* AcPtGeO6 (space group P312, #149): r²SCAN first-neighbor distance r(Ge–O) 1.90 Å, first-neighbor distance r(Pt–O) 1.98 Å, first-neighbor distance r(Ac–O) 2.53 Å
* C14H26N4O8S (space group P1): r2SCAN+rVV10 first-neighbor distance r(H–N) 1.02 Å, first-neighbor distance r(C–H) 1.08 Å, first-neighbor distance r(C–O) 1.21 Å, first-neighbor distance r(O–S) 1.43 Å